DFT results

| formula | system | functional | remark | result |
|---|---|---|---|---|
| non-crystalline HfO2 layer over a non-crystalline InGaZn4O7 underlayer | O atom (bonded to 1 Ga at 1.89 Å, 2 Zn at 2.00 to 2.02 Å and 1 Hf at 2.32 Å; 2.8 Å from the defect's centre; 0.6 Å into the amorphous InGaZn4O7 from the interface) at an O vacancy with 2 N in place of 2 O beside it (charge 0; 1.1 Å into the amorphous InGaZn4O7 from the interface) in a stack | r²SCAN ΔSCF on HSE06 geometries | atoms' shifts narrowly missed their lab check; one small model of the interface; includes a wider rearrangement of the stack | core-level shift (CLS) of O 1s from its mean binding energy inside the pristine (defect-free) amorphous InGaZn4O7 -0.54 eV |
| hydroxylated α-Al2O3(0001), with 15.3 bridging OH per nm² | band of the umbrella of CH3 bonded to Al (the lower in wavenumber of 2 such; one mode per cell) at the reacting site after the step O-SiMe3* + Al2Me6 → O-Al2Me5* + SiMe4 (earlier: SiMe3(NMe2) binds at O-H and loses NMe2 as HNMe2), 1.4 nm² cell | r²SCAN+rVV10 | such values missed their lab check in r2SCAN+rVV10; the product may have lower forms | harmonic wavenumber 1091 cm-1; harmonic frequency ω of the deuterated analog (D for H) 860 cm-1 |